Calculated properties

| compound | symmetry | system | theory | result |
|---|---|---|---|---|
| Li₂SnO₃ | Cmmm, no. 65 | +1.2% uniaxial strain along [100] | rigid-ion Morse (force field) | volume 10.5 Å³ per atom |
| In₄PAsSb₂ | Pmm2, no. 25 | +1% biaxial strain in the (001) plane, other dimensions held | r²SCAN | mean distance to the nearest neighbour 2.716 Å; shortest distance from As to its first shell of neighbours 2.686 Å; longest distance from As to its first shell of neighbours 2.690 Å |
| Al₃GaGeAs₂Se | Cm, no. 8 | - | MACE-MPA-0+D3(BJ) (machine-learned potential) | volume 23.1 Å³ per atom |
| Ir₂PtCuAl₂ | C2, no. 5 | - | GGA-PBEsol | volume 13.7 Å³ per atom |
| AgTaCu2 | P-6m2 | - | optB88-vdW | density of states within about 0.2 eV of the Fermi level 0.531 states/eV per atom; mean Fermi velocity 5.505 10⁵ m/s |
| Ge₂SSe₃ | Cm, no. 8 | -2.4% biaxial strain in the (001) plane | PBEsol+D3(BJ) | volume 23.8 Å³ per atom |
| Sn2SSeTe2 | P3m1 | +2% biaxial strain in the (0001) plane | r2SCAN+rVV10 | volume 28.4 Å³ per atom |
| CaCu2Sn2 | C2/m | -1% uniaxial strain along [001] | GGA-PBEsol | computed band gap 0.00 eV |
| Y3TiB8 | P6/mmm | - | r²SCAN | transverse speed of sound in a polycrystal 5.820 km/s; elastic Debye temperature 848.9 K |
| Cd4ZnSTe4 | R3m | - | PET-MAD-S 1.6 (machine-learned potential) | shear modulus (Hill average) 15.37 GPa; Young's modulus (Hill average) 41.14 GPa; elastic constant C11 66.04 GPa; elastic constant C12 30.41 GPa; elastic constant C13 27.97 GPa; elastic constant C33 76.79 GPa |
| BiSeBr | P6₃mc, no. 186 | +1.5% biaxial strain in the (0001) plane | HSE06+D3 | volume 32.9 Å³ per atom |
| Cu₂CdSnS₂TeSe | P1, no. 1 | - | GGA-PBEsol | formation energy -0.33 eV per atom |
| Cd₃PBrI₂ | Pm, no. 6 | - | GGA-PBEsol | lowest optical phonon at the zone centre (negative if imaginary) 23.64 cm⁻¹ |
| Zr₂InN | P6₃/mmc, no. 194 | -0.75% biaxial strain in the (0001) plane | HSE | volume 17.2 Å³ per atom |
| Na₂ZnGeS₃Te | Cm, no. 8 | - | r²SCAN | volume 24.1 Å³ per atom |
| Li₃Rh₆SiGe₂ | Immm, no. 71 | - | HSE | formation energy -0.92 eV per atom |